When SiSbSe glass (atomic ratio Si:Sb:Se = 6:23:71) is calculated with HSE06 hybrid DFT (remark: a learned potential made the glass; the network and its density may be an artifact of the potential), the computed band gap Eg excluding band-tail states is 2.165 eV. When amorphous Sb24Si12S64 is calculated with r2SCAN+D3 (remark: a learned potential made the glass; the network and its density may be an artifact of the potential), the computed band gap Eg excluding band-tail states is 2.380 eV. We ran HSE06 hybrid DFT on amorphous Sb13Ge9S55.4Te22.6 (remark: a learned potential made the glass) and found that its computed band gap Eg excluding band-tail states is 2.117 eV. When amorphous Sb25Ge10Se51.4S13.7 is calculated with HSE06 hybrid DFT (remark: a learned potential made the glass), the computed band gap Eg excluding band-tail states is 2.251 eV. We ran HSE06 hybrid DFT on amorphous As10Sb9Se81 (remark: a learned potential made the glass; the network and its density may be an artifact of the potential) and found that its computed band gap Eg excluding band-tail states is 2.153 eV. We ran r2SCAN+D3 on amorphous Sb21Se79 (remark: a learned potential made the glass; the network and its density may be an artifact of the potential) and found that its computed band gap Eg excluding band-tail states is 1.549 eV. When AsSbTeSe glass (atomic ratio As:Sb:Te:Se = 17:13:14.7:55.3) is calculated with HSE06 hybrid DFT (remark: a learned potential made the glass; the network and its density may be an artifact of the potential), the computed band gap Eg excluding band-tail states is 1.819 eV. When SiSbSe glass (atomic ratio Si:Sb:Se = 10:18:72) is calculated with r2SCAN+D3 (remark: a learned potential made the glass; the network and its density may be an artifact of the potential), the computed band gap Eg excluding band-tail states is 1.753 eV. When SbTeSe glass (atomic ratio Sb:Te:Se = 16:13.4:70.6) is calculated with HSE06 hybrid DFT (remark: a learned potential made the glass; the network and its density may be an artifact of the potential), the computed band gap Eg excluding band-tail states is 1.861 eV.